Calculated properties

orthorhombic La3YS4 in Cmmm, orthorhombic; r²SCAN; distance between the nearest yttrium and sulfur atoms: 2.81 Å; distance between the nearest lanthanum and sulfur atoms: 2.90 Å
MgCdNp2O8 in Cmmm; r2SCAN+U; distance between the nearest neptunium and oxygen atoms: 1.92 Å; distance between the nearest magnesium and oxygen atoms: 2.12 Å; distance between the nearest cadmium and oxygen atoms: 2.18 Å
monoclinic NaBa3MoO6 in C2/c, monoclinic; r2SCAN+U; distance between the nearest molybdenum and oxygen atoms: 1.93 Å; distance between the nearest sodium and oxygen atoms: 2.41 Å; distance between the nearest barium and oxygen atoms: 2.67 Å
triclinic C11H8Br3O7Re in P-1, triclinic; r2SCAN+rVV10; distance between the nearest hydrogen and oxygen atoms: 0.97 Å; distance between the nearest hydrogen and carbon atoms: 1.08 Å; distance between the nearest carbon and oxygen atoms: 1.16 Å; nearest-neighbour C–C distance: 1.38 Å; distance between the nearest rhenium and carbon atoms: 1.88 Å; distance between the nearest carbon and bromine atoms: 1.90 Å
monoclinic RbH2PO3 in P2_1/c, monoclinic; r²SCAN; distance between the nearest hydrogen and oxygen atoms: 1.00 Å; distance between the nearest hydrogen and phosphorus atoms: 1.41 Å; distance between the nearest phosphorus and oxygen atoms: 1.50 Å; distance between the nearest rubidium and oxygen atoms: 2.90 Å
tetragonal Sr2CaWO6 in I4/m, tetragonal; r²SCAN; distance between the nearest tungsten and oxygen atoms: 1.92 Å; distance between the nearest calcium and oxygen atoms: 2.25 Å; distance between the nearest strontium and oxygen atoms: 2.59 Å
trigonal InSnAsSe in P3m1, trigonal; r2SCAN+rVV10; distance between the nearest tin and arsenic atoms: 2.64 Å; distance between the nearest indium and selenium atoms: 2.65 Å
HfMn2 in P63/mmc; r²SCAN; nearest-neighbour Mn–Mn distance: 2.50 Å; distance between the nearest hafnium and manganese atoms: 2.98 Å
Tl2BaSe2 in R-3m; r2SCAN+rVV10; distance between the nearest thallium and selenium atoms: 3.08 Å; distance between the nearest barium and selenium atoms: 3.26 Å
tetragonal Ti2MnCoRh2Ga2 in P-4m2, tetragonal; r²SCAN; distance between the nearest titanium and cobalt atoms: 2.58 Å; distance between the nearest titanium and rhodium atoms: 2.58 Å; distance between the nearest cobalt and gallium atoms: 2.59 Å; distance between the nearest rhodium and gallium atoms: 2.59 Å; distance between the nearest manganese and gallium atoms: 2.64 Å
rhombohedral Na4TlIn3O8 in R-3m, rhombohedral; r²SCAN; distance between the nearest indium and oxygen atoms: 2.21 Å; distance between the nearest thallium and oxygen atoms: 2.28 Å; distance between the nearest sodium and oxygen atoms: 2.39 Å
orthorhombic CaAuGa in Pnma, orthorhombic; r²SCAN; distance between the nearest gold and gallium atoms: 2.64 Å; distance between the nearest calcium and gold atoms: 3.08 Å